## Li2Se2 (lithium diselenide) (P63/mmc)
HSE06 results
theoretical band gap: 1.08 eV